Calculated properties

| Compound | Symmetry | Theory | Result |
|---|---|---|---|
| Zr<sub>3</sub>V<sub>2</sub>S<sub>2</sub>Se<sub>8</sub> | P3m1, No. 156 | PBE+D3(BJ) | density of electronic states g(E) within roughly 0.4 eV on either side of the Fermi level 0.428 states/eV per atom; spin polarization near the Fermi level 58.56 %; largest single-site spin moment (m<sub>max</sub>) 1.217 μ_B |
| ZnBi | Pbca, No. 61 | DFT-LDA | density of electronic states g(E) within roughly 0.4 eV on either side of the Fermi level 0.134 states/eV per atom |